Computed values

Q: What does MACE-MPA-0 (machine-learned potential) give for the (110) surface of HfNbN2 (Pbcm) (8.0 Å film)?
A: The surface energy per unit area is 2.09 J m-2.

Q: What does HSE06 give for the I4Ra(1 0 0) surface (P-1) (slab thickness = 11.6 Å)?
A: The computed minimum direct band gap is 2.615 eV.

Task: estimate the HISS result for the Bi_{C} defect in copper(I) tetracyanoborate (P-43m) (substitution level 1/16) (remark: doubtful: the run may have ended in a false, metastable or unconverged electronic or spin state).
Answer: computed electronic gap between occupied and empty levels 0.000 eV, total magnetization of the cell 0.000 μ_B and largest on-site spin moment 0.698 μ_B

Q: What does MS0 give for the (11-20) surface of NbMoN (P3m1) (7.7 Å film)?
A: The work function φ is 3.67 eV.

Task: estimate the HSE06 result for the neutral Va_{Au} defect (site 6 of 7) in Au14GeMn (Amm2) (32-atom cell, μ_i = μ_i(pure element)) (remark: doubtful: it includes the strain energy of another functional's geometry).
Answer: E_f 0.61 eV

Q: What does r2SCAN give for the Heusler AlMnRh2(1 1 0) surface (slab thickness = 4.2 Å) (remark: doubtful)?
A: The spin polarization near E_F is 25.17 %.

Q: What does PBEsol give for AsIn5N2Sb2 (Cm)?
A: The mean density of states in a window of roughly ±0.2 eV centred on E_F is 0.122 states/eV per atom.

Q: What does HSE06 give for the (110) surface of CoCu2Al2 (I4mm) (6.3 Å film)?
A: The mean density of states in a window of roughly ±0.2 eV centred on E_F is 0.270 states/eV per atom and the largest on-site spin moment is 1.879 μ_B.

Q: What does MS1 give for the AlGaNSb(0 1 0) surface (Cc) (slab thickness = 3.7 Å)?
A: The computed minimum direct band gap is 1.732 eV.

Task: estimate the r2SCAN+SOC result for the neutral He_{i} defect in ordered V2Ge0.5Si0.5N (P-6m2) (32-atom cell, μ_i = μ_i(pure element)) (remark: doubtful: it includes the strain energy of another functional's geometry).
Answer: E_f 4.67 eV

Q: What does PBEsol give for the AuInSc(11-20) surface (P63/mmc) (slab thickness = 9.5 Å)?
A: The work function φ is 4.16 eV.

Q: What does PBEsol give for ordered Cd0.2Zn0.8O (I-4) (remark: doubtful: the gap is so narrow that the bands may be inverted)?
A: The hole conductivity effective mass (directional harmonic mean) is 0.185 m₀.

Q: What does r2SCAN give for Cd substituting for In (next to 6 Cu) in CoCuIn2 (P6/mmm) (1 in 18) (remark: doubtful)?
A: The total magnetization of the cell is 13.28 μ_B.

Task: estimate the HSE06 result for a neutral Cr-on-Ti antisite (site 1 of 2) in Ti3CrN4 (Pmmm) (32-atom cell, from the pure elements) (remark: doubtful: it includes the strain energy of another functional's geometry).
Answer: E_f 2.25 eV

Q: What does HSE12s give for the (100) surface of TiGeO4 (C2/m) (4.7 Å film)?
A: The ionisation energy is 7.60 eV.

Task: estimate the BEEF-vdW result for the Sb_{Ge} defect in GaGeMn (P4/nmm) (substitution level 1/8) (remark: doubtful: it includes the strain energy of another functional's geometry).
Answer: substitution energy 0.58 eV

Task: estimate the LDA result for MoTa3 (P21/m) (remark: doubtful: it includes the strain energy of another functional's geometry).
Answer: ΔE_f -0.09 eV atom⁻¹

Q: What does LDA give for Cd2HgTe6Zn3 (P31m)?
A: The hole conductivity effective mass (directional harmonic mean) is 0.150 m₀, the arithmetic mean of the Voigt and Reuss shear moduli is 16.54 GPa, the Young's modulus (Voigt–Reuss–Hill average) is 44.77 GPa, the maximum zone-centre vibrational frequency of the computational cell is 186.8 cm^-1, the ν_H is 0.353 and the longitudinal sound velocity v_l (polycrystalline) is 3.408 km/s.

Q: What does TASK give for the CaNbO4(1 1 0) surface (P-1) (slab thickness = 3.7 Å)?
A: The computed band gap is 3.80 eV.

Task: estimate the HSE06 result for a (110) film of AuCa2Pd (about 10 Å thick, with scandium in place of the outermost calcium).
Answer: computed band gap 0.00 eV

Task: estimate the r2SCAN-L result for the Se_{C} defect in tetragonal yttrium dicarbide (I4/mmm) (substitution level 1/16) (remark: doubtful: it includes the strain energy of another functional's geometry).
Answer: substitution energy 1.62 eV

Q: What does HSE06 give for the Au3Cu(1 0 0) surface (I4/mmm) (slab thickness = 7.9 Å) (remark: doubtful: it includes the strain energy of another functional's geometry)?
A: The surface energy per unit area is 1.09 J m-2.

Task: estimate the r2SCAN result for the I_{S} defect in germanium disulphide (I-42d) (substitution level 1/20).
Answer: substitution energy 1.41 eV

Task: estimate the PET-OMat-S (machine-learned potential) result for KNa2P (Pmmn).
Answer: bulk modulus B_0 16 GPa